HSE06 on r2SCAN+rVV10 cells predicts that hydrogenated amorphous carbon (a-C:H) with 36% H (remark: the glass is a bond-switching model) has a theoretical bandgap including band-tail states of 3.15 eV.